When Pd5Pt4 (space group I4/mmm) is calculated with r²SCAN, the shortest Pd–Pd bond length is 2.71 Å and the closest Pd–Pt contact distance is 2.71 Å.
We ran r²SCAN+U on stoiberite (Cu₅V₂O₁₀) and found that its closest V–O contact distance is 1.65 Å and its closest Cu–O contact distance is 1.89 Å.
When CuAu-ordered InGaSb2 (space group P-4m2) is calculated with r²SCAN+rVV10, the closest Ga–Sb contact distance is 2.67 Å and the closest In–Sb contact distance is 2.80 Å.
We ran r²SCAN on Cr₂Pd₉Te (space group P4/mmm) and found that its closest Cr–Pd contact distance is 2.73 Å, its shortest Pd–Pd bond length is 2.75 Å and its closest Pd–Te contact distance is 2.79 Å.
When Fr2KYF6 (space group Fm-3m) is calculated with r²SCAN, the closest Y–F contact distance is 2.17 Å, the closest K–F contact distance is 2.58 Å and the closest Fr–F contact distance is 3.37 Å.
When TbB₂C₂ (space group P4/mbm) is calculated with r²SCAN, the closest B–C contact distance is 1.52 Å and the closest Tb–C contact distance is 2.69 Å.
We ran r²SCAN on Li₄MnPu₃Se₈ (space group R3̄m) and found that its closest Mn–Se contact distance is 2.77 Å, its closest Li–Se contact distance is 2.81 Å and its closest Pu–Se contact distance is 2.87 Å.
When Tl₂Np₂O₇ (space group C2/m) is calculated with r²SCAN+U, the closest Np–O contact distance is 1.82 Å and the closest Tl–O contact distance is 2.61 Å.
When Ba₂IrAuN (space group P4/mmm) is calculated with r²SCAN+rVV10, the closest Ir–N contact distance is 1.88 Å, the closest Ba–N contact distance is 2.86 Å and the closest Ba–Au contact distance is 3.42 Å.
We ran r²SCAN+rVV10 on Rb₂PdI₃F (space group Amm2) and found that its closest Pd–F contact distance is 2.10 Å, its closest Pd–I contact distance is 2.55 Å and its closest Rb–F contact distance is 2.91 Å.
When Mg₄HfAg₅ (space group P4/mmm) is calculated with r²SCAN, the closest Mg–Ag contact distance is 2.85 Å and the closest Hf–Ag contact distance is 2.97 Å.
When MgZr₂Ir₃ (space group P4/mmm) is calculated with r²SCAN, the closest Zr–Ir contact distance is 2.76 Å and the closest Mg–Ir contact distance is 2.78 Å.